Calculated properties

Ba₂OsBiO₆ (barium osmium bismuth oxide) (space group R-3) was studied in HISS (remark: not the ground state; doubtful), where its hole mass (harmonic mean over directions) equals 0.291 m_e. In4Al3GaO12 (space group P-1) was studied in DFT-PBEsol (remark: doubtful), where its hole mass (harmonic mean over directions) equals 2.610 m_e. barium gallate (space group P2₁) was studied in r2SCAN+D4, where its hole mass (harmonic mean over directions) equals 1.536 m_e. Bi3SbS4Te2 (space group Pm) was studied in rVV10, where its hole mass (harmonic mean over directions) equals 0.727 m_e, its shear modulus (Hill average) equals 19.41 GPa, its Young's modulus (Hill average) equals 49.25 GPa, its highest zone-centre vibration of the computed cell equals 231.1 cm⁻¹ and its Poisson's ratio (Hill average) equals 0.269. Within mBJ, ordered MgSn₀.₅Ge₀.₅AsP (space group C2) is found to have a hole mass (harmonic mean over directions) of 0.371 m_e. ordered Na₀.₅Li₀.₅CuBr₂ (space group I222) was studied in DFT (LDA), where its hole mass (harmonic mean over directions) equals 1.727 m_e. In2S2Te (space group I41md) was studied in DFT-PBEsol (remark: doubtful), where its hole mass (harmonic mean over directions) equals 2.196 m_e. NaLuBi2O6 (space group R3) was studied in AK13, where its hole mass (harmonic mean over directions) equals 1.857 m_e. Within r2SCAN+D3(BJ)-ATM, Mg3Sc2O6 (space group R3m) is found to have a hole mass (harmonic mean over directions) of 1.412 m_e. Within mTASK, Lu₂O₄S₃Sc₂ (space group Amm2) is found to have a hole mass (harmonic mean over directions) of 0.766 m_e. YAlN₂ (yttrium aluminum nitride) (space group P3m1) was studied in DFT-PBEsol, where its hole mass (harmonic mean over directions) equals 1.895 m_e, its shear modulus (Hill average) equals 42.50 GPa, its Young's modulus (Hill average) equals 115.7 GPa, its elastic constant C11 equals 199.9 GPa and its elastic constant C12 equals 92.67 GPa. Within MS0, ordered Cs₀.₅Rb₀.₅SnBr₃ (space group R32) is found to have a hole mass (harmonic mean over directions) of 0.098 m_e. In the lab, MgSiO3 (perovskite, Pnma) shows a shear modulus of 177 GPa (298 K, Brillouin scattering). In the lab, MgSiO3 (phase not stated) shows a Young's modulus of 90 GPa (ceramic). Within DFT-PBEsol, MgSiO3 (space group R3c) is found to have a hole mass (harmonic mean over directions) of 1.758 m_e, a shear modulus (Hill average) of 149.2 GPa, a Young's modulus (Hill average) of 368.9 GPa, an elastic constant C11 of 474.8 GPa and an elastic constant C12 of 158.4 GPa. Within BEEF-vdW, magnesium phosphide (space group P-3m1) is found to have a hole mass (harmonic mean over directions) of 0.331 m_e, a shear modulus (Hill average) of 27.58 GPa, a Young's modulus (Hill average) of 71.96 GPa, an elastic constant C11 of 115.7 GPa and an elastic constant C12 of 53.18 GPa. Within DFT (r2SCAN), CaO₆SeSi (space group P312) (remark: doubtful) is found to have a hole mass (harmonic mean over directions) of 4.728 m_e. Within MGGAC, BaBeSnO₄ (barium beryllium tin oxide) (space group Cm) is found to have a hole mass (harmonic mean over directions) of 2.745 m_e. Within DFT (r2SCAN), YTl2BiSe4 (space group P2/m) is found to have a hole mass (harmonic mean over directions) of 0.358 m_e and a highest zone-centre vibration of the computed cell of 179.1 cm⁻¹. GaAl4As5 (space group R3m) was studied in DFT (r2SCAN), where its hole mass (harmonic mean over directions) equals 0.235 m_e. Within TASK, B₂Ba₂S₅ (space group P1) is found to have a hole mass (harmonic mean over directions) of 1.288 m_e. Within DFT (LDA), Al₂AsCd₄N₈P (space group Pm) is found to have a hole mass (harmonic mean over directions) of 1.337 m_e and an energy of mixing from Cd2AlPN4 and Cd2AlAsN4 in the Pmn21 structure of 4.736 meV/atom. Within DFT (r2SCAN), ordered Ba₀.₅Sr₀.₅YSe₃ (space group Cm) is found to have a hole mass (harmonic mean over directions) of 0.786 m_e. FrK₂TaO₄ (francium potassium tantalum oxide) (space group I-42m) was studied in mBJ (remark: doubtful), where its hole mass (harmonic mean over directions) equals 3.930 m_e. Within DFT-PBEsol, CsLi₂RbSe₄Zr (space group P2) is found to have a hole mass (harmonic mean over directions) of 0.954 m_e, a shear modulus (Hill average) of 10.21 GPa, a Young's modulus (Hill average) of 25.43 GPa, a Poisson's ratio (Hill average) of 0.246 and a longitudinal speed of sound in a polycrystal of 2.776 km/s. BiInS₃ (bismuth indium sulfide) (space group Cmc2₁) was studied in r2SCAN+D3(BJ)-ATM+SOC, where its hole mass (harmonic mean over directions) equals 0.757 m_e. OTe₅W₃ (space group Cm) was studied in r2SCAN+rVV10, where its hole mass (harmonic mean over directions) equals 0.914 m_e. CaMg₃Te₄ (calcium magnesium telluride) (space group Pm-3m) was studied in DFT (r2SCAN), where its hole mass (harmonic mean over directions) equals 0.312 m_e, its shear modulus (Hill average) equals 30.69 GPa, its Young's modulus (Hill average) equals 75.53 GPa, its highest zone-centre vibration of the computed cell equals 223.0 cm⁻¹, its energy of mixing from CaTe and MgTe in the Fm-3m structure equals 45.44 meV/atom and its Poisson's ratio (Hill average) equals 0.231. AsCuSSi (space group R3m) was studied in DFT (r2SCAN), where its hole mass (harmonic mean over directions) equals 0.381 m_e. Within r2SCAN+D4, Cs2Li4PSb (space group Pmm2) is found to have a hole mass (harmonic mean over directions) of 0.429 m_e. BaBiLuO₆Sr (space group F-43m) was studied in OFR2 (remark: doubtful), where its hole mass (harmonic mean over directions) equals 0.914 m_e. Within OFR2, RbKMgCl₄ (rubidium potassium magnesium chloride) (space group I4mm) is found to have a hole mass (harmonic mean over directions) of 2.288 m_e. AlKSeTe (space group I2₁2₁2₁) was studied in PBEsol+D3, where its hole mass (harmonic mean over directions) equals 0.580 m_e. AgCuHgSiS4 (space group I-4) was studied in TM, where its hole mass (harmonic mean over directions) equals 0.369 m_e.